Simulation summary

crystal  symmetry  system  theory  remark  result  experiment
IrMn2Al3  P4/mmm  -  SevenNet-0 (machine-learned potential)  -  single-crystal elastic constant C44 74.88 GPa; ν (Hill average) 0.360  -
C6H10Se6  C2  at p = 6 GPa  HSE06+D3(BJ)  -  V/N 11.2 Å3/atom  -
IrSbTe  P213  -  PBEsol  doubtful: two programs disagree under PBEsol  effective mass of electrons 0.58 m₀  -
rhombohedral bismuth iron oxide  -  applied [1-100]–[0001] shear of +4.5%  LDA  -  max. atomic spin moment m_s 3.829 μB  unstrained BiFeO3 (R3c): ordered moment 3.75 μB (for Fe)
MnPt6Zn  P4/mmm  -  r²SCAN  -  electronic density of states near the Fermi level (within about 0.2 eV) 0.712 states/eV per atom; spin polarization around the Fermi energy 7.52 %; max. atomic spin moment m_s 4.018 μB  -
Hf3ZrPd4Ge4  Cm  uniaxial strain ∥ [100]: +1%  r²SCAN  -  lattice parameter a 15.36 angstrom; unit cell dimension b 4.262 angstrom; unit cell dimension c 7.409 angstrom; D_calc 10.55 g/cm^3; ⟨d_NN⟩ 2.611 angstrom; d_min(Hf–first shell) 2.714 angstrom  -
HfZr3Mo2Si4  Amm2  -  HSE12  -  electronic density of states near the Fermi level (within about 0.2 eV) 0.240 states/eV per atom  -
germanium carbide  R3m  at the lattice parameters of SiC  r²SCAN  -  harmonic mean of the directional hole effective masses 0.431 m₀  -